Calculated properties

[BEEF-vdW] WNb2VSe8 in Pmm2 (remark: doubtful): spin polarisation near the Fermi level = -10.89 %
[PET-OMat-S (machine-learned potential)] MgZnGa in I4mm (remark: doubtful: it relaxed to a cell whose proportions differ from the given one's by over 8%; without LO-TO splitting): highest zone-center phonon = 264 cm-1
[r2SCAN meta-GGA] ZrB in Pnma: bulk modulus = 177 GPa
[MS-PBEl] CuScF6 in R-3m: largest spin moment on one atom = 1.148 μB
[PBEsol+DMFT] MnCu2I4 in Fmm2, on the lattice of Cu2CoI4: largest lasting moment of a d shell in the paramagnet = 4.864 μB, largest instantaneous moment of a d shell = 4.878 μB
[PET-OMat-S (machine-learned potential)] Pb4RhIr in P4/mmm (remark: without LO-TO splitting): highest zone-center phonon = 114 cm-1
[PBEsol0] CuSr2N2O8 in C2/m: magnetic moment = 0.08 μB/atom
[r2SCAN meta-GGA] GaIn5N5As in Cm, +2% biaxial strain in the (001) plane, other dimensions held: density of states within about 0.4 eV of the Fermi level = 0.062 states/eV per atom, energy relative to the unstrained cell = 10.29 meV/atom, mean in-plane stress, positive in tension = 4.961 GPa
[MACE-MPA-0 (machine-learned potential)] Co5Si in Cmmm: lowest optical phonon at the zone centre (negative if imaginary) = 143.6 cm⁻¹
[GFN1-xTB (tight binding)] Nb7V in P4/mmm: lowest optical phonon at the zone centre (negative if imaginary) = 76.25 cm⁻¹
[DFT (PBEsol)] CuAuS in Cmcm: density of states within about 0.2 eV of the Fermi level = 0.074 states/eV per atom
[DFT (PBEsol)] wurtzite GeC in P63mc, -2.25% biaxial strain in the (0001) plane, other dimensions held: lowest optical phonon at the zone centre (negative if imaginary) = 152.3 cm⁻¹, mean electronic relative permittivity = 7.729, long-wavelength refractive index (mean over directions) = 2.780, birefringence (extraordinary less ordinary index) = 0.110